compound  symmetry  system  theory  remark  result
Pd4Si  -  (101) slab, ca. 9 Å thick, outermost palladium exchanged for silver  HSEsol  -  density of states within about 0.2 eV of the Fermi energy 0.264 states/eV per atom
monoclinic Y6P2As3Sb  C2/m, monoclinic  -  DFT-HSE06  -  formation energy -1.73 eV per atom
tetragonal SrCuNiP2(100)  I-4m2, tetragonal  thickness t = 8.0 Å  rMS-RPBEl  -  density of states within about 0.2 eV of the Fermi energy 0.507 states/eV per atom
monoclinic CaAsN  P21/m, monoclinic  -  DFT-r2SCAN  -  a 5.050 angstrom; b-axis lattice constant 3.945 angstrom; c 5.579 angstrom
Ti2NbCo8Al  Fmmm  -  SevenNet-0 (machine-learned potential)  -  formation energy -0.32 eV per atom
hexagonal Nb2W5C2N5  P-6m2, hexagonal  P-on-N substitution (site 3 of 3), 20% P doping  DFT-r2SCAN  -  density of states within about 0.4 eV of the Fermi energy 0.311 states/eV per atom
MgZrO3  R-3  (11-20) surface, 10.7 Å film  HISS  -  calculated minimum vertical band gap 5.915 eV
trigonal Pt5S4Se5Te  P3m1, trigonal  neutral Pt vacancy defect (site 2 of 5), 45-atom supercell, referenced to the pure elements  r2SCAN+D3(BJ)  -  formation enthalpy 3.73 eV
tetragonal Pd5ZnSe  P4/mmm, tetragonal  Ag-on-Pd substitution (12-fold site), 1 out of 20  DFT-PBEsol  -  density of states within about 0.4 eV of the Fermi energy 0.319 states/eV per atom
rhombohedral Ce3Rh2(0001)  R-3, rhombohedral  thickness t = 10.6 Å  DFT-PBEsol  -  work function φ 3.37 eV
monoclinic Sc3Te2Se2(110)  C2/m, monoclinic  thickness t = 11.1 Å  r2SCAN+rVV10  -  surface energy σ 0.80 J m⁻²
trigonal BaIrSbO6  P312, trigonal  -  r2SCAN+D3(BJ)  doubtful: it includes the strain energy of another functional's geometry  formation energy -1.73 eV per atom
Ta2Ru3Co3  P4mm  -  MVS  -  density of states within about 0.4 eV of the Fermi energy 1.125 states/eV per atom
rhombohedral SrMg2Pt  R3m, rhombohedral  -  PET-MAD-S 1.6 (machine-learned potential)  without LO-TO splitting  highest phonon wavenumber at q = 0 (without LO–TO splitting) 319 1/cm
Nb4BSi  P4/mcc  V substituting for Nb, 1 in 16  PET-MAD-S 1.6 (machine-learned potential)  doubtful: the cells may differ in a second way, such as a distortion that only some of them made, so their differences needn't come from the stated change  ΔE_sub -0.14 eV
monoclinic Zn3SnSi2O9  C2, monoclinic  -  LMBJ  -  average electron effective mass 0.62 mₑ